{"compound": "bixbyite indium oxide", "space_group": "Ia-3", "system": "defect pair of Ti at the In position and N at the O position (Ti_In–N_O), charge +1, spin 1/2, on the In site with 6 O at a mean 2.19 Å, about C1 symmetry, nucleus: In with 5 O at 2.09 to 2.20 Å and 1 N at 2.50 Å, 2.5 Å from the atom with the most spin", "method": "DD-PBE0 on HSE06 geometries", "remark": "this charge is never the stable one; the isotropic part lacks core polarization", "Fermi contact hyperfine parameter a of ¹¹⁵In [MHz]": -200, "axial hyperfine parameter b for indium-115 (with A∥ = a + 2b) [MHz]": 10.9}